Q: What does r2SCAN give for an O atom (bonded to 2 In and 1 Zn; 3.02 Å from the defect) at an O vacancy (charge 0; the missing O was bonded to 2 In and 1 Ga; nearest metals In at 1.5 Å, In at 2.0 Å, Ga at 2.9 Å, Ga at 3.2 Å and In at 3.2 Å) in low-density non-crystalline InGaZnO₄ (mass density 5.53 g/cm³) (remark: not checked against measurements; a learned potential made the glass; with the core hole its sign may differ)?
A: The initial-state O 1s binding-energy shift (relative to its element's mean in the defect-free film) is -0.28 eV and the initial-state O 1s binding-energy shift (relative to the same atom without the defect) is -0.28 eV.